Simulation summary

- KNd$_{2}$S$_{3}$ [P6$_{3}$/mmc], (10-12) facet: r2SCAN (remark: perhaps lowered by a distortion) surface energy 0.65 J/m2